formula, symmetry, system, functional, remark, net moment [μB per atom]
hexagonal DyAgSn(101̄0), P6₃mc, 4.1-Å-thick slab, DFT (PBEsol), -, 1.60
La3Mn2N5, Immm, "(010) surface, 3.7 Å film", HSE12s, not the ground state, 0.80